Simulation summary

compound & space group & method & remark & energy of mixing from Hf2AlN and Hf2AlC in the R-3m structure [meV/atom] \\
\hline
Hf6Al3CN2 & C2/m & DFT-r2SCAN & doubtful & -22.21 \\